DFT results

Compound	Symmetry	System	Theory	Remark	Result
1T-ZrTe2	-	Lu-for-Zr substitution, 1 out of 9	r2SCAN+D3(BJ)	-	substitution energy -0.49 eV
CsMg4Bi3	P4/mmm	Zn substituting for Mg, 1 in 16	PBEsol	-	substitution energy 0.81 eV
HfIr4Al3	P4/mmm, no. 123	neutral Ir vacancy, 32-atom supercell, referenced to the pure elements	rev-vdW-DF2	doubtful: it includes the strain energy of another functional's geometry	defect formation enthalpy ΔH_f 1.95 eV
ZnGa3Al12	P4/mmm, no. 123	neutral Al vacancy (site 2 of 5), supercell size: 32 atoms	r2SCAN+SOC	-	density of electronic states g(E) within roughly 0.4 eV on either side of the Fermi level 0.378 states/eV per atom
CuAl5	P-3m1	Mn substituting for Cu, 1 in 4	r2SCAN	-	substitution energy -0.18 eV
Ti4Nb4Mo4CoCu3	P-43m, no. 215	-	HISS	-	theoretical E_gap 0.00 eV
InAt3	C2/m, no. 12	Hg-for-In substitution, 1 out of 8	r2SCAN+D3(BJ)	doubtful	lattice parameter b 12.92 angstrom
Y6FeSb2	P-62m, no. 189	-	LDA	-	density of electronic states g(E) within roughly 0.4 eV on either side of the Fermi level 1.104 states/eV per atom; largest local magnetic moment (spin contribution) 0.000 Bohr magnetons